Computed values

compound & symmetry & theory & net magnetization [μ_B/atom] \\
\hline
cobalt ruthenium tantalum selenide Co$_2$RuTa$_4$Se$_{12}$ & #12 & r2SCAN+rVV10 & 0.07 \\
CuRuO$_3$F & #2 & DFT-r2SCAN & 0.00 \\
strontium yttrium iridium oxide Sr$_2$YIrO$_6$ & #225 & DFT-r2SCAN & 0.20 \\
potassium platinum protactinium selenide KPtPaSe$_3$ & #63 & r2SCAN+rVV10 & 0.00 \\
YbFeON & #29 & DFT-r2SCAN & 0.00 \\
intermetallic Zr$_4$CoIr & #97 & DFT-r2SCAN & 0.00 \\
intermetallic Mn$_2$FeAl & #47 & DFT-r2SCAN & 0.00 \\
RbAuPaSe3 & Cmcm & r2SCAN+rVV10 & 0.00 \\